Q: What does M06-SX give for monoclinic C₃₂H₁₆O₆ in #14 (under 3 GPa)?
A: The calculated minimum direct band gap is 1.658 eV.

Task: estimate the PET-OMat-S (machine-learned potential) result for BaSrZn2Cl8 in I-4.
Answer: volume per atom 27.7 Å³/atom

Q: What does HSE06 give for SrAu2 in P6/mmm?
A: The electronic density of states near the Fermi level (within about 0.2 eV) is 0.272 states/eV per atom and the Fermi-surface average of vF is 9.419 10⁵ m/s.

Task: estimate the LDA result for monoclinic K₂N₂F in #12.
Answer: electronic density of states near the Fermi level (within about 0.2 eV) 0.461 states/eV per atom

Q: What does SG4 give for rhombohedral CuPdSn₆ in #148?
A: The volume per atom is 23.1 Å³/atom.

Task: estimate the LAK result for tetragonal CdSn₄Se₅ in #87 (under 3 GPa).
Answer: volume per atom 27.3 Å³/atom

Q: What does PBEsol give for chalcopyrite magnesium silicon arsenide ((100)-plane biaxial strain: -1.5%)?
A: The volume per atom is 23.0 Å³/atom.

Task: estimate the PBEsol result for Ru10CuPd in P-6m2 (remark: doubtful).
Answer: electronic density of states near the Fermi level (within about 0.4 eV) 0.875 states/eV per atom

Task: estimate the LDA result for Fe9Co2Ni in P4/mmm.
Answer: E_form 0.04 eV per atom

Task: estimate the HSE06 result for RhCu7 in Fm-3m (+2% biaxial strain in the (001) plane).
Answer: volume per atom 12.3 Å³/atom

Q: What does r2SCAN give for rhombohedral elemental sulfur in #148 (remark: doubtful)?
A: The reciprocal of the direction-averaged inverse hole effective mass is 2.935 mₑ.

Task: estimate the r2SCAN-L result for tetragonal triuranium silicide in #139.
Answer: electronic density of states near the Fermi level (within about 0.2 eV) 2.159 states/eV per atom and relative energy vs. the Pm3̄m polymorph -24.13 meV atom⁻¹